Computed values

Compound; Space group; Case; Theory; Computed bandgap energy [eV]
Ti4InSiC2; P-6m2; -; HSE06; 0.0
BaZnO2; Pna21; -; r2SCAN+D3(BJ); 2.7
GaAlSe3 (gallium aluminum selenide); Cmc2_1; -; SCAN; 1.2
Mo2S3Te; C2/m; sheet, 3 layers; r2SCAN+D3(BJ)-ATM; 0.8
ScInS2 (scandium indium sulfide); P6_3/mmc; (11-20) face, 9.2 Å film; rMS-RPBEl; 1.4
Al2BP3; -; (100) surface slab, about 7 Å thick (on the ordered crystal's own axes), with N for the outermost P; HISS; 1.6
Ca5Ag4Zn; P4/mmm; (110) surface, 10.3 Å film; HSE06; 0.0
ordered RbMg0.5Cd0.5F3(110) slab; Fm-3m; 9.0 Å film; BLYP+D3(BJ); 2.8